| Formula | Space group | Case | Method | Remark | Result |
|---|---|---|---|---|---|
| AsTeY | Pnma | (001) facet, film thickness 6.0 Å | GGA-PBEsol | - | mean distance to the nearest neighbour 2.951 Å; distance between the film's outermost nuclei 4.237 Å; shortest distance between two atoms 2.784 Å |
| CeCuOTe | P4/nmm | (100) surface, 12.1 Å film | GGA-PBEsol | - | mean distance to the nearest neighbour 2.383 Å; distance between the film's outermost nuclei 10.35 Å; shortest distance between two atoms 2.175 Å |
| AlTi2 | Pnma | (100) facet, film thickness 10.2 Å | r²SCAN | - | mean distance to the nearest neighbour 2.740 Å; distance between the film's outermost nuclei 8.739 Å; shortest distance between two atoms 2.692 Å |
| ordered Mg0.5Cd0.25Zn0.25Se | P3m1 | (11-20) facet, film thickness 6.3 Å | HSE | - | mean distance to the nearest neighbour 2.492 Å; distance between the film's outermost nuclei 4.638 Å; shortest distance between two atoms 2.390 Å |
| ordered Sc0.6Ga0.4N | Immm | (010) facet, film thickness 6.7 Å | HSE | - | mean distance to the nearest neighbour 2.147 Å; distance between the film's outermost nuclei 4.471 Å; shortest distance between two atoms 2.088 Å |
| chalcopyrite CuBSe2 | I-42d | (110) surface, 3.7 Å film | HSE | - | mean distance to the nearest neighbour 2.046 Å; distance between the film's outermost nuclei 3.044 Å; shortest distance between two atoms 1.939 Å |
| As2CoU | P4/nmm | (100) facet, film thickness 7.8 Å | GGA-PBEsol | - | mean distance to the nearest neighbour 2.527 Å; distance between the film's outermost nuclei 6.110 Å; shortest distance between two atoms 2.307 Å |
| AlNaPo2 | I4/mcm | (101) facet, film thickness 5.3 Å | GGA-PBEsol | - | mean distance to the nearest neighbour 2.876 Å; distance between the film's outermost nuclei 3.737 Å; shortest distance between two atoms 2.719 Å |
| Y4ScS4 | I4/m | (110) surface, 11.9 Å film | r²SCAN | - | mean distance to the nearest neighbour 2.646 Å; distance between the film's outermost nuclei 10.88 Å; shortest distance between two atoms 2.627 Å |
| Fe3Ni2 | Pmna | (100) facet, film thickness 4.0 Å | GGA-PBEsol | - | mean distance to the nearest neighbour 2.358 Å; distance between the film's outermost nuclei 2.413 Å; shortest distance between two atoms 2.353 Å |
| Ag2CaSe4Si | I222 | (100) facet, film thickness 10.6 Å | r²SCAN | - | mean distance to the nearest neighbour 2.478 Å; distance between the film's outermost nuclei 9.849 Å; shortest distance between two atoms 2.283 Å |
| IrKS2 | R-3m | (11-20) facet, film thickness 7.4 Å | r²SCAN | - | mean distance to the nearest neighbour 2.505 Å; distance between the film's outermost nuclei 6.630 Å; shortest distance between two atoms 2.256 Å |
| Cl3CsK2 | Immm | (010) facet, film thickness 6.6 Å | HSE | - | mean distance to the nearest neighbour 3.192 Å; distance between the film's outermost nuclei 3.915 Å; shortest distance between two atoms 3.132 Å |
| ordered GeSe0.5Te0.5 | Pmc2_1 | sheet, 2-layer slab | r2SCAN+rVV10 | - | mean distance to the nearest neighbour 2.615 Å |
| DyGeTi | - | (001) film, thickness ≈ 8 Å, Lu substituted for the outermost Dy | GGA-PBEsol | - | mean distance to the nearest neighbour 2.802 Å; height between the outermost atoms 4.898 Å; distance from a replaced site to the nearest atom of the rest of the film 2.892 Å |
| PtTa | Pmma | (001) facet, film thickness 19.9 Å | r²SCAN | - | mean distance to the nearest neighbour 2.766 Å; distance between the film's outermost nuclei 17.92 Å; shortest distance between two atoms 2.724 Å |
| Mo3Ge2Si4 | I4/mmm | (101) surface, 9.6 Å film | r²SCAN | - | mean distance to the nearest neighbour 2.573 Å; distance between the film's outermost nuclei 9.165 Å; shortest distance between two atoms 2.502 Å |
| C3Mo4 | R3m | (11-20) facet, film thickness 6.0 Å | r²SCAN | - | mean distance to the nearest neighbour 2.026 Å; distance between the film's outermost nuclei 4.653 Å; shortest distance between two atoms 1.961 Å |
| AsHgSb | P3m1 | (11-20) facet, film thickness 9.9 Å | r²SCAN | - | mean distance to the nearest neighbour 2.742 Å; distance between the film's outermost nuclei 8.570 Å; shortest distance between two atoms 2.581 Å |
| ordered Sr0.5Ca0.5Si2 | I-4m2 | (100) facet, film thickness 4.3 Å | r²SCAN | - | mean distance to the nearest neighbour 2.543 Å; distance between the film's outermost nuclei 2.811 Å; shortest distance between two atoms 2.314 Å |
| MgRu6V5 | - | (001) film, ~13 Å thick ({110} of the parent cubic lattice), outermost Ru replaced by Os | GGA-PBEsol | - | mean distance to the nearest neighbour 2.522 Å; height between the outermost atoms 10.79 Å; distance from a replaced site to the nearest atom of the rest of the film 2.419 Å |
| PdRhYZn | F-43m | (110) facet, film thickness 11.4 Å | r²SCAN | - | mean distance to the nearest neighbour 2.724 Å; distance between the film's outermost nuclei 9.609 Å; shortest distance between two atoms 2.648 Å |
| Cu2Hf3PtZn3 | P-62m | (10-10) facet, film thickness 5.9 Å | r²SCAN | - | mean distance to the nearest neighbour 2.543 Å; distance between the film's outermost nuclei 4.482 Å; shortest distance between two atoms 2.462 Å |
| TaFeSi | Pnma | (100) surface, 12.2 Å film | r²SCAN | doubtful | mean distance to the nearest neighbour 2.409 Å; distance between the film's outermost nuclei 12.20 Å; shortest distance between two atoms 2.284 Å |
| CuGa4Ni2Y | R-3m | (10-10) facet, film thickness 3.5 Å | r²SCAN | - | mean distance to the nearest neighbour 2.423 Å; distance between the film's outermost nuclei 4.267 Å; shortest distance between two atoms 2.286 Å |
| PdSc2Zn6 | C2/m | (110) facet, film thickness 9.5 Å | r²SCAN | - | mean distance to the nearest neighbour 2.554 Å; distance between the film's outermost nuclei 7.704 Å; shortest distance between two atoms 2.444 Å |
| Br2ClIn | P1 | sheet, number of layers: 1 | HSE06+D3 | - | mean distance to the nearest neighbour 2.613 Å; height between the outermost atoms 3.166 Å; lattice constant a 6.639 Å; lattice constant b 11.67 Å |
| AgBaBi | P4/nmm | (100) facet, film thickness 7.5 Å | r²SCAN | - | mean distance to the nearest neighbour 3.079 Å; distance between the film's outermost nuclei 5.408 Å; shortest distance between two atoms 2.860 Å |
| PdZn3 | Pm-3m | (111) facet, film thickness 4.4 Å | r²SCAN | - | mean distance to the nearest neighbour 2.627 Å; distance between the film's outermost nuclei 2.544 Å; shortest distance between two atoms 2.627 Å |
| RuTi3 | Immm | (010) facet, film thickness 4.4 Å | r²SCAN | - | mean distance to the nearest neighbour 2.482 Å; distance between the film's outermost nuclei 2.644 Å; shortest distance between two atoms 2.394 Å |
| magnesium tetraboride | Pnma | (001) facet, film thickness 7.4 Å | r²SCAN | - | mean distance to the nearest neighbour 1.807 Å; distance between the film's outermost nuclei 5.958 Å; shortest distance between two atoms 1.625 Å |
| Cr4Mo2V3 | P-3m1 | (10-10) facet, film thickness 7.2 Å | r²SCAN | - | mean distance to the nearest neighbour 2.393 Å; distance between the film's outermost nuclei 5.815 Å; shortest distance between two atoms 2.314 Å |